Task: estimate the r²SCAN+rVV10 result for Ni2Bi intermetallic in Pmma.
Answer: D_calc 9.37 g/cm^3, E_compound − E_competing phases 41 meV per atom, E_coh 4.08 eV atom⁻¹ and DOS(EF) 0.82 per eV per atom